{"formula": "amorphous mixed oxide of indium, gallium and zinc in the atomic proportions 5:1:6", "case": "O atom (bonded to 2 In and 2 Zn; 2.77 Å from the defect) at an O vacancy holding one H (charge -1; as H on metal; the missing O was bonded to 2 In and 2 Zn; nearest metals Zn at 1.9 Å, In at 2.1 Å, In at 2.1 Å, Zn at 2.5 Å and In at 3.2 Å)", "xc": "DFT (r2SCAN)", "remark": "such values missed their lab check; a learned potential made the glass; it may ionize in a larger cell; metals trap two of the electrons, and in HSE06 such forms are almost never as stable as charge +1", "¹⁷O C_Q [MHz]": 1.88, "asymmetry parameter η of the electric field gradient tensor": 0.62}
{"formula": "amorphous InGaZnO4 of low density (5.24 g/cm³)", "case": "O atom (bonded to 2 Ga and 2 Zn; 3.08 Å from the defect) at interstitial H (charge -1; as H on metal; nearest metals In at 1.8 Å, In at 2.8 Å, Ga at 3.0 Å, Zn at 3.2 Å and In at 3.3 Å)", "xc": "DFT (r2SCAN)", "remark": "such values missed their lab check; a learned potential made the glass; usually not the lowest form at this charge; includes a lasting rearrangement of the glass", "¹⁷O C_Q [MHz]": 2.68, "asymmetry parameter η of the electric field gradient tensor": 0.57}